Calculated properties

When a (101)-oriented surface of tetragonal GaV5Ge2 [I4/mcm] (10.6 Å thick layer) is calculated with PBEsol, the E_vac − EF is 4.40 eV.
We ran HSE06 on a (010)-oriented surface of monoclinic MoWTa3 [C2/m] (4.5 Å thick layer) and found that its E_vac − EF is 4.67 eV.
When a (100)-oriented surface of orthorhombic TiWNb2O8 [Cmmm] (10.2 Å thick layer) is calculated with PBEsol, the E_vac − EF is 4.05 eV.
When a (101)-oriented surface of tetragonal Mo4VGeSi2 [I4/mcm] (10.8 Å thick layer) is calculated with r²SCAN, the E_vac − EF is 4.35 eV.
We ran PBEsol on a (010)-oriented surface of orthorhombic Ga5Co2La [Immm] (17.1 Å thick layer) and found that its E_vac − EF is 4.05 eV.
We ran PBEsol on a (0001)-oriented surface of rhombohedral Cu2NiMg4 [R-3m] (14.0 Å thick layer) and found that its E_vac − EF is 3.42 eV.
When a (11-20) film of ScVB4 (about 8 Å thick, with Y for the outermost Sc) is calculated with PBEsol, the E_vac − EF is 3.87 eV.
We ran PBEsol on a (101)-oriented surface of tetragonal PdRhLa4 [P4/mcc] (7.1 Å thick layer) and found that its E_vac − EF is 2.85 eV.
We ran HSE06 on a (010)-oriented surface of monoclinic RhFeS4 [P21/c] (5.5 Å thick layer) and found that its E_vac − EF is 4.70 eV.
We ran r2SCAN+SOC on a (110)-oriented surface of tetragonal CuRh4 [I4/m] (8.4 Å thick layer) and found that its E_vac − EF is 4.74 eV.
We ran BEEF-vdW on a film with its surfaces parallel to the (10-11) planes of Al (thickness of about 11 Å, with substitution of the outermost Al by Co) and found that its E_vac − EF is 4.66 eV.
We ran LDA on a (100)-oriented surface of orthorhombic V3C [Pmmn] (10.4 Å thick layer) and found that its E_vac − EF is 4.88 eV.
When a film with its surfaces parallel to the (001) planes of CrP4 (thickness of about 11 Å, with substitution of the outermost P by Sb) is calculated with HSE06, the E_vac − EF is 4.52 eV.
When a (11-20)-oriented surface of rhombohedral CuCo3 [R-3m] (3.7 Å thick layer) is calculated with AM05, the E_vac − EF is 4.10 eV.
When the (100) surface of Sc5GeTe4 [I4/m] (9.1 Å film) is calculated with LDA, the E_vac − EF is 3.64 eV.
We ran PBEsol on a (11-20)-oriented surface of rhombohedral SnIn6 [R-3] (14.0 Å thick layer) and found that its E_vac − EF is 3.96 eV.